With VASP (PBE), we obtain for palladium homoepitaxy on the (100) surface at a growth temperature of 396 K and a growth rate of 0.001 ML/s a terrace barrier of 0.737 eV, a log10 of the islands per cm² of 12.16, a seed left bare at 1 ML of 29.7 % and an atoms swapped into the seed of 0.0 %.